DFT results

According to DFT (r2SCAN), In2SnO5 in Pnnm has a net magnetic moment μ of 0.00 Bohr magnetons per atom.
According to DFT (r2SCAN), LiBa₂OsO₆ in #225 has a net magnetic moment μ of 0.10 Bohr magnetons per atom.